Simulation summary

clean GaN(10-10), reaction Be (adatom) + Ga (top layer) → Be (top layer) + Ga (adatom) (incorporation of an adatom), 1.32 nm² cell | r²SCAN+rVV10 | avg. Be-substrate bond distance (adatom): 2.28 Å | mean beryllium–host bond length with beryllium in the outermost layer: 1.69 Å